Simulation summary

1. a-HfNbSiO<sub>x</sub> (Hf:Nb:Si = 74:14:12): DFT (r2SCAN) (remark: a learned potential made the glass) DC dielectric constant 16.8
2. a-NbLaTiO<sub>x</sub> (Nb:La:Ti = 60:35:5): DFT (r2SCAN) (remark: a learned potential made the glass) DC dielectric constant 21.5